Relaxed structures from a DFT study of Zn on Al's site near the interface of amorphous Al2O3 on amorphous InGa3Zn2O8

They can include metastable forms and reference structures, such as a clean host or a free molecule. Learned potentials proposed many of the starting structures, and made any amorphous part.

A periodic cell (Al103Ga60In20O316Zn41, charge -1), relaxed in HSE06:
540
Lattice="11 11 0 -11 11 0 0 0 25.3497" pbc="T T T"
Ga -2.653 3.875 0.206
O -3.209 9.347 0.237
O 7.968 9.526 0.176
Ga -2.652 14.991 0.245
O 0.189 9.941 0.266
O 0.322 20.923 0.261
In 2.59 3.984 0.422
In 2.498 14.916 0.418
Ga 5.495 5.667 0.606
O -5.425 7.171 0.646
Zn -3.846 11.228 0.562
Zn 3.564 11.709 0.664
Zn -7.388 11.791 0.684
Zn 7.682 11.419 0.783
Ga -1.368 20.123 0.907
O 5.952 7.48 1.042
Ga -1.494 9.097 0.971
Ga 5.533 16.229 0.957
Ga 3.466 18.335 0.972
O -2.143 5.451 1.138
O 3.654 5.645 1.094
Ga 3.131 7.436 1.105
O 3.677 16.465 1.139
In -0.138 6.172 1.204
O 1.314 7.763 1.214
O -5.386 13.884 1.227
O 5.799 14.2 1.21
O -1.998 16.515 1.162
In 0.006 17.219 1.249
O 1.552 18.748 1.182
O -1.994 2.809 1.58
Zn -0.014 2.881 1.645
O -2.041 13.885 1.604
O 0.35 0.985 1.736
O 3.218 10.155 1.731
O 0.317 11.984 1.744
O 2.958 13.321 1.674
O -8.169 13.369 1.699
Zn -0.11 13.894 1.666
O -7.691 10.205 1.757
Zn -9.523 9.738 1.885
Zn 1.347 9.963 1.886
O -2.041 10.485 2.207
O 9.001 10.55 2.19
O 6.328 11.373 2.187
O -4.801 11.194 2.257
O 0.787 15.474 2.316
O -1.12 18.838 2.306
O 0.644 4.529 2.382
O -1.181 7.762 2.354
Ga 6.041 13.1 2.626
O -5.042 16.505 2.595
O -7.055 7.853 2.743
O 3.888 7.888 2.74
Ga -4.987 12.959 2.651
O -5.034 5.528 2.791
Zn -2.736 6.373 2.793
Zn -2.71 17.424 2.751
Ga 5.65 7.305 3.075
O -3.773 7.963 3.138
Ga 10.31 11.403 3.147
Ga -0.765 11.391 3.151
Zn -2.264 3.625 3.267
Zn -2.424 14.675 3.263
Ga -5.412 7.29 3.373
O 7.316 7.966 3.41
Ga 3.802 9.877 3.443
Ga -7.107 9.924 3.458
In -3.694 9.959 3.512
In 7.285 9.998 3.491
Ga -8.197 13.038 3.482
Ga 2.81 13.035 3.457
O 0.34 9.86 3.611
O 0.392 20.857 3.595
Zn -6.196 15.558 3.73
Ga -0.265 8.078 3.946
O -3.743 13.37 3.947
O -6.373 13.52 3.88
O 4.643 13.546 3.86
Zn 4.755 15.584 3.909
O 0.925 17.739 3.85
Ga -0.302 19.107 3.945
O 1.017 6.773 3.951
O 7.273 13.461 3.954
Ga 1.256 4.864 4.084
O 2.811 11.369 4.112
Ga 1.254 15.832 4.062
O -8.121 11.373 4.164
O -1.006 1.856 4.281
O -2.293 5.197 4.301
O -1.009 12.821 4.31
O -2.321 16.222 4.296
Zn 2.779 18.157 4.256
Zn 2.902 7.124 4.361
O 5.386 9.843 4.367
O -5.579 9.731 4.452
O 1.702 2.948 4.597
O 3.127 5.143 4.609
O 1.751 13.972 4.583
O 3.084 16.232 4.646
O 5.029 7.236 5.02
O -8.055 8.915 5.015
O 2.935 8.954 5.028
O -2.411 10.667 5.013
O 8.614 10.694 4.977
Zn -9.394 10.337 5.122
Zn 1.568 10.343 5.124
O -5.892 7.199 5.181
Ga -2.703 12.51 5.243
Ga 8.304 12.531 5.223
O -5.079 15.28 5.545
O -0.957 8.031 5.631
Ga -5.521 13.486 5.558
Ga 5.476 13.464 5.561
O 5.899 15.271 5.625
O -0.932 19.049 5.64
Zn -0.26 2.919 5.844
O 0.543 4.726 5.84
O 0.511 15.72 5.805
Ga 4.626 8.871 5.908
Zn -0.319 13.934 5.857
Ga -6.427 8.834 5.987
In -3.181 4.961 6.192
O -4.367 12.196 6.173
O 6.65 12.193 6.15
In -3.192 15.994 6.196
Zn 4.844 5.867 6.304
Zn 4.797 16.843 6.449
O -2.229 2.868 6.506
In 2.466 3.874 6.489
O -2.249 13.863 6.51
In 2.42 14.879 6.51
Zn -0.251 6.357 6.587
Zn -0.254 17.355 6.583
In -1.88 9.563 6.731
In 9.11 9.576 6.7
O 0.58 10.305 6.73
O 4.037 13.46 6.731
O 0.603 21.318 6.719
O -6.94 13.454 6.755
O -6.478 10.426 7.02
O 4.552 10.453 6.969
O 7.095 9.184 7.221
O -3.902 9.178 7.283
Ga -4.707 10.814 7.375
Ga 6.312 10.828 7.387
O 0.977 2.489 7.454
O -1.828 5.744 7.461
O 1.326 7.065 7.515
O 0.94 13.497 7.455
O -1.813 16.738 7.466
O 1.307 18.081 7.502
O -4.69 17.036 7.595
O 3.678 5.106 7.686
O -4.699 5.991 7.688
O 4.236 8.06 7.742
O 3.583 16.093 7.742
O -6.789 8.034 7.801
Ga 0.867 8.761 7.803
Zn -9.475 11.626 7.769
Zn 1.493 11.633 7.756
Ga 0.856 19.777 7.798
O -2.124 11.266 8.113
O 8.849 11.263 8.093
Ga 4.435 12.93 8.436
O -0.878 8.846 8.492
Ga -6.553 12.913 8.459
In -2.977 13.209 8.484
In 8.043 13.222 8.477
O -0.893 19.873 8.484
Ga 3.874 9.781 8.626
Zn 2.918 6.717 8.665
In 6.18 7.827 8.742
Ga -7.141 9.768 8.696
O -4.885 12.136 8.731
O 6.118 12.18 8.708
Zn 2.85 17.695 8.711
In -4.83 7.817 8.797
O 2.064 9.505 8.932
O -7.852 11.737 8.909
O 3.141 11.741 8.86
Ga -5.587 15.843 8.867
O -8.96 9.511 8.952
O -3.905 14.998 8.993
Ga 5.472 15.828 8.989
O -3.861 3.984 9.121
Ga 0.378 2.751 9.217
Zn -2.207 5.135 9.23
Ga 0.353 13.748 9.225
Zn -2.236 16.125 9.222
O -1.345 3.22 9.522
O -1.369 14.221 9.547
O 5.485 9.708 9.605
O -6.516 14.307 9.645
O 4.479 14.304 9.648
O 0.258 0.884 9.711
O -5.546 9.668 9.683
O 0.26 11.886 9.724
O 1.62 3.961 9.845
Ga 9.601 10.942 9.786
Ga -1.405 10.957 9.819
O 4.854 6.302 9.925
Ga -1.504 7.918 9.937
O 1.588 14.956 9.867
Ga -1.51 18.909 9.915
O -6.134 6.289 9.993
O -3.218 7.309 9.99
O -3.228 18.31 9.954
Zn 1.944 11.041 10.347
O -0.921 6.245 10.365
Zn -9.078 11.056 10.384
O -0.951 17.235 10.375
Zn -4.712 11.226 10.584
Zn 6.293 11.248 10.558
O -2.789 12.014 10.59
O 8.224 12.008 10.575
O 2.157 6.919 10.653
O 2.101 17.899 10.656
Ga 3.09 3.346 10.832
Ga 3.076 14.354 10.832
O -1.21 9.481 11.009
O -1.214 20.475 10.99
In 0.761 5.429 11.167
In 0.708 16.396 11.209
O -8.044 9.808 11.381
O 2.996 9.809 11.352
O 2.455 12.748 11.511
O -8.55 12.766 11.556
In -1.855 2.598 11.659
Ga 4.419 6.37 11.726
In -1.846 13.595 11.692
Zn -3.175 17.305 11.728
Zn -3.159 6.312 11.757
Ga 4.439 17.361 11.789
Ga 2.211 8.296 11.916
Ga 2.198 19.269 11.914
O -0.028 3.566 11.988
O 3.568 4.667 12.043
O -5.676 12.009 12.09
O 5.339 12.028 12.072
O -0.018 14.532 12.078
O -2.813 15.447 12.139
O 3.573 15.655 12.054
O -2.786 4.455 12.167
O -4.919 6.901 12.439
O 6.062 6.914 12.387
Zn 3.685 11.176 12.526
Zn -7.311 11.136 12.57
O -0.679 1.122 12.847
O -0.701 12.05 12.822
Ga 1.072 12.537 12.784
Ga -1.149 20.086 12.835
Ga 1.108 1.554 12.858
Ga -1.137 9.103 12.866
O 3.506 7.461 12.982
O -2.493 7.843 12.981
O 0.641 8.325 13.007
O 3.499 18.464 13.002
O -2.509 18.836 12.953
O 0.624 19.315 12.999
O 0.639 5.652 13.289
O 0.661 16.636 13.306
Ga -4.8 12.848 13.429
Ga 6.206 12.858 13.42
Ga 6.735 8.236 13.526
O 1.981 11.062 13.508
Ga -4.251 8.233 13.566
O -9.009 11.082 13.569
O -2.959 13.095 13.624
O 8.047 13.113 13.628
Al 0.068 4.064 13.7
O -4.993 14.657 13.697
O 6.008 14.664 13.702
Zn 4.138 4.149 13.777
O -4.428 10.025 13.807
O 6.581 10.031 13.784
Al 0.156 15.048 13.847
Al -3.162 15.083 13.832
Zn 4.132 15.131 13.786
Al -3.164 4.086 13.851
O 1.387 13.785 14.037
O 1.305 2.876 14.087
Al 0.725 7.057 14.288
Al 0.718 18.054 14.283
O 9.717 10.031 14.408
O -1.266 10.015 14.459
O -1.438 4.04 14.613
Ga -1.544 11.933 14.585
Ga 9.466 11.958 14.585
O -1.458 15.007 14.594
O -3.484 5.6 14.814
Al 3.767 7.488 14.806
O -3.481 16.604 14.79
Al -7.244 7.502 14.853
O 4.236 5.707 15.033
O 4.219 16.703 15.033
O -5.205 7.607 15.118
O 5.792 7.612 15.087
O -7.599 9.303 15.119
O 3.405 9.289 15.085
Al 2.046 10.469 15.132
O -5.469 12.35 15.133
O 5.548 12.357 15.128
Al -8.956 10.481 15.203
O 2.123 6.79 15.271
O -0.641 7.279 15.343
Al -4.509 10.832 15.342
Al 6.514 10.84 15.316
O 2.104 17.801 15.282
O -0.659 18.286 15.32
O 3.329 3.439 15.515
O 3.331 14.424 15.519
Al -5.105 5.794 15.644
Al -5.092 16.786 15.627
Al -2.204 6.495 15.746
Al -2.216 17.494 15.744
Al 1.514 13.498 15.813
O -0.434 1.917 15.899
Al 1.484 2.537 15.862
Al 2.591 5.137 15.905
O -2.914 11.369 15.918
O 8.103 11.373 15.916
O -0.415 12.9 15.866
O 0.852 15.282 15.869
Al 2.553 16.121 15.86
Al -1.031 20.004 15.899
Al -1.003 8.991 15.968
O 0.737 9.643 16.028
O 2.345 11.942 16.046
O 0.9 4.298 16.132
O -2.691 8.215 16.109
O -8.683 11.986 16.06
O -2.699 19.228 16.087
O 0.678 20.672 16.055
Al -6.173 13.694 16.177
Al 4.841 13.701 16.173
Al -1.117 3.579 16.407
Al -1.123 14.557 16.378
O -5.228 9.789 16.54
O 5.785 9.807 16.514
O -5.127 15.12 16.483
O 5.863 15.131 16.499
Al 6.627 8.213 16.732
Al 4.123 9.353 16.714
Al -4.357 8.215 16.765
Al -6.893 9.348 16.775
O -1.945 5.188 16.943
O -1.939 16.173 16.922
O -2.839 2.877 16.956
O -6.917 7.629 17.006
O 4.142 7.655 17.04
O -2.816 13.858 16.959
O -4.247 6.374 17.19
O -4.231 17.378 17.158
Al -3.598 15.404 17.347
Al -3.609 4.429 17.369
Al -2.945 12.197 17.489
Al 8.064 12.217 17.481
O 2.734 5.329 17.645
O -8.09 10.202 17.613
O 2.993 10.192 17.648
O 2.639 16.287 17.603
O -6.606 12.931 17.663
O 4.409 12.943 17.664
O 1.634 2.551 17.823
Al 1.237 9.617 17.752
O 1.644 13.56 17.762
Al 1.164 20.627 17.796
Al -8.245 12.031 17.925
Al 2.786 12.021 17.907
O -0.706 9.116 18.073
Al 2.911 17.962 18.133
O -0.613 3.469 18.224
Al 2.981 6.997 18.189
O 1.508 7.964 18.237
O -0.565 14.471 18.196
O 1.468 18.955 18.226
O -0.726 20.123 18.163
Al 1.282 4.36 18.25
O -4.363 11.604 18.348
O 6.636 11.613 18.338
Al 1.265 15.331 18.345
O -4.068 8.524 18.494
O 6.932 8.539 18.455
O -1.507 11.82 18.452
O 9.443 11.823 18.509
Al 0.045 12.8 18.533
Al 0.013 1.82 18.568
O 0.217 5.742 18.575
O -10.031 11.222 18.601
O 1.024 11.197 18.579
O 0.207 16.736 18.592
Al -3.667 17.833 18.923
Al -1.428 5.066 18.963
Al -3.645 6.828 18.952
Al -0.134 7.438 18.962
Al -1.444 16.06 18.965
Al -0.172 18.441 18.965
O -3.393 4.793 19.09
O -1.898 6.875 19.1
O -3.396 15.77 19.059
O -1.924 17.858 19.081
Al -5.773 12.522 19.206
Al 5.239 12.562 19.21
Al -1.404 10.261 19.317
Al 6.481 10.06 19.373
Al 9.535 10.257 19.376
Al -4.528 10.026 19.469
O -6.241 9.368 19.568
O 4.863 9.338 19.745
O -7.514 11.917 19.66
O 3.499 11.935 19.664
O 3.552 17.782 19.746
O 3.525 6.848 19.84
O 1.975 4.278 20.055
O -4.952 6.436 20.096
O 6.027 6.428 20.053
O -5.002 13.912 20.116
O 6.068 13.91 20.123
O 1.967 15.24 20.066
O -2.887 10.134 20.2
O 0.599 12.879 20.24
O 0.561 1.911 20.274
O 8.033 10.047 20.253
Al 1.142 11.126 20.468
Al -9.938 11.166 20.489
Al -4.756 15.688 20.484
Al 6.233 15.697 20.523
Al -6.023 7.841 20.559
O -8.848 9.735 20.569
O -5.181 11.461 20.632
O 5.796 11.475 20.629
O -1.12 4.707 20.684
O 0.32 7.489 20.675
Al 5.016 7.812 20.712
O 2.279 9.719 20.652
O -0.405 10.292 20.734
Al -7.172 10.441 20.653
Al 3.931 10.514 20.703
O -1.104 15.689 20.683
O 0.268 18.493 20.68
Al 3.019 5.508 20.846
Al 3.031 16.489 20.805
O -0.487 21.36 20.797
Al 1.406 3.066 21.229
Al 1.394 14.028 21.25
O -4.648 8.704 21.401
O 4.45 15.579 21.367
O 4.465 4.68 21.478
Al 0.139 5.831 21.541
Al -4.35 12.847 21.472
Al 6.659 12.826 21.488
Al 0.136 16.822 21.545
Al 1.8 19.154 21.521
Al 1.859 8.122 21.577
O 6.386 8.463 21.706
O -7.314 8.227 21.829
Al -3.273 9.609 21.848
Al 7.702 9.524 21.927
O -3.701 15.792 21.898
O 1.903 17.259 21.91
O -3.724 4.866 22.02
O 1.881 6.237 21.972
O 3.74 8.063 22.03
O -2.659 13.311 21.96
O 8.336 13.338 21.979
Al -2.035 4.214 22.147
Al -2.062 15.182 22.131
O 2.776 13.436 22.249
O -8.217 13.465 22.227
O -9.893 11.402 22.282
O 1.119 11.392 22.256
O 0.506 3.991 22.397
O -7.02 10.93 22.447
O 0.521 14.982 22.407
O 4.02 10.932 22.511
Al -0.274 10.182 22.558
Al -0.278 21.184 22.602
O -1.812 9.064 22.68
Al -6.769 14.389 22.672
Al 4.207 14.392 22.659
O -1.778 20.063 22.714
O -1.13 6.056 22.759
O -3.798 11.073 22.839
O 5.7 13.464 22.842
O -1.099 17.044 22.788
O 7.185 11.09 22.852
O -5.306 13.422 22.851
O 0.882 8.825 23.045
Al -8.424 11.849 23.031
O 0.927 19.839 23.029
Al 2.57 11.819 23.051
O -5.917 6.399 23.331
Zn -4.35 16.833 23.323
Al -4.36 5.749 23.422
Al -6.726 7.902 23.433
Al -5.542 10.802 23.442
Al -1.693 7.491 23.52
Al -2.492 12.343 23.463
Al 8.52 12.335 23.455
Al 5.472 10.841 23.567
Al -1.643 18.484 23.57
Al 4.267 7.947 23.684
O -0.963 11.486 23.813
O -1.675 3.806 23.935
O 10.033 11.482 23.869
O -1.709 14.788 23.937
O -3.367 7.114 23.978
O -5.526 9.122 24.034
Al 0.094 3.965 24.07
O 5.029 6.444 24.128
Al 0.051 15.006 24.068
O -3.271 18.233 24.126
O 5.468 9.199 24.214
O -6.912 14.467 24.421
O 4.089 14.512 24.415
O 2.976 19.013 24.611
O 2.875 8.173 24.746
O -8.812 11.6 24.692
O 2.107 11.581 24.695
O -4.337 4.573 24.806
Al 1.025 8.46 24.811
O 7.587 12.945 24.85
Al -5.204 13.617 24.821
Al 5.751 13.631 24.767
Al 1.157 19.405 24.774
O -5.775 11.782 24.888
O 5.14 11.921 24.908
O -3.421 12.859 24.861
O 0.957 5.15 25.037
O -0.742 7.735 24.993
Al -4.377 8.175 25.007
O -4.354 15.473 24.97
O 0.967 16.171 25.005
O -0.599 18.729 24.99
O 0.537 2.591 25.058
Al 6.759 8.322 25.092
O 0.508 13.62 25.077
Al 0.468 0.77 25.212
Al 0.381 11.788 25.181
